DFT results

r2SCAN on HSE06 geometries predicts that O on C's site next to a vacancy of C in C (Fd-3m) (charge -1, spin 3/2, about Cs symmetry, nucleus: C with 4 C at 1.54 to 1.56 Å, 4.71 Å from the atom with the most spin, mean of 2 alike) (remark: the ground state is unsure) has a net spin on the atom (in its Voronoi cell) of 0.030 electrons.
LAK + Landauer transport gives the O-decorated (20-21)[1-210] symmetric tilt grain boundary in hcp Ru (interstitial solute, areal density 1.39 nm⁻²) (remark: the same calculation in r2SCAN missed its lab check on pure metals' clean boundaries; may not be converged) a specific resistance added to the clean boundary's of 0.061 fΩ m², a specific resistance of 0.527 fΩ m², a mean electron reflection probability of 44.3 % and a Landauer conductance per area of 0.8392 ×10¹⁵ S/m².
rev-vdW-DF2 gives the band of the antisymmetric C-H stretch of CH3 bonded to O (4 modes per cell) at the reacting site after the step O-H* + SiPh(OMe)3 → O-SiPh(OMe)2* + MeOH on a-SiO2 surface at a coverage of 4.1 OH/nm² (1.5 nm² supercell) (remark: one small patch, and a learned potential made the glass; the product may have lower forms) a mean length of the stretching bonds of 1.101 Å.
HSE06//r2SCAN+rVV10 predicts that hydroxylated α-Al2O3(0001) (15.3 μ-OH nm⁻²) after F-for-OH substitution at 15.3 nm⁻² (surface unit cell of 1.37 nm²) has a highest occupied level of the slab (relative to vacuum) of -9.91 eV and a lowest unoccupied level of the slab (relative to vacuum) of -3.60 eV.
r2SCAN+rVV10 gives the reaction Si-Si + H2 → Si-H + H-Si of one molecule with one Si-Si bond in a-Si:H with 10 at.% H (H12Si108 model) (one typical bond, r = 2.36 Å, CN = 4 for the attacked Si and 4 for the leaving Si, all neighbors Si, leaving-atom angles to the bond 88°/102°/111°) (remark: not checked against measurements; a learned potential made the glass; some cells of the glass have a lower form) an energy of the molecule beside the bond before it reacts (relative to the free gas and the empty glass) of 0.45 eV.
HSE predicts that oxygen vacancy (V_O) in amorphous InGaZnO4 quenched at 3 K/ps (mean value over the sites) (remark: a learned potential made the glass; not checked against measurements; the RPA puts such levels lower in energy; leaves out sites that trap nothing, so probably too deep for the whole film; some of its traps are shallow in r2SCAN, and may ionise in a larger cell) has a transition level below conduction band (+2/0) of -0.09 eV, a transition level below conduction band (+2/0, after any downhill hop at each charge) of -0.22 eV and a transition level below conduction band (+2/0, with both charges kept at one site) of 0.15 eV.
r2SCAN ΔSCF on r2SCAN+rVV10 geometries predicts that a Ge atom (in GeH3; bonded to 3 H, and to Si of the surface) of reacted GeH4 (split into GeH3 (on Si) and H (on Si)) on bare Si(100) in the p(2×2) buckled-dimer reconstruction (surface concentration Γ = 0.85 nm⁻²) (remark: not checked against measurements; a 3p hole stands in for the 3d one; other products may be lower) has a core-level Ge 3d5/2 binding-energy shift (relative to Ge bonded to 4 H in gaseous GeH4) of -1.77 eV, an initial-state part of the Ge 3d5/2 shift (relative to Ge bonded to 4 H in gaseous GeH4) of 0.60 eV and a final-state (screening) part of the Ge 3d5/2 shift (relative to Ge bonded to 4 H in gaseous GeH4) of -2.37 eV.
r2SCAN-D4//ωB97X-D3(BJ) predicts that CCl⁺ formation from gas-phase CHCl (e⁻ + CHCl → CCl⁺ + H + 2e⁻) (remark: a ground state's spin is unsure) has a thermochemical threshold energy at 0 K of 12.45 eV.